{"formula": "4H-SiC", "case": "Cl-N pair (Cl_{C}–N_{i}), 4H polytype, charge -1, spin 1/2, on the hexagonal site of C, about Cs symmetry, nucleus: Cl with 3 Si at 1.94 to 2.41 Å and 1 N at 2.16 Å, part of the defect, 1.94 Å from the atom with the most spin", "xc": "DD-PBE0 on HSE06 geometries", "remark": "the isotropic part lacks core polarization", "Fermi contact term for ³⁵Cl [MHz]": 22.7, "anisotropic ³⁵Cl hyperfine parameter b (A∥ = a + 2b) [MHz]": 3.11}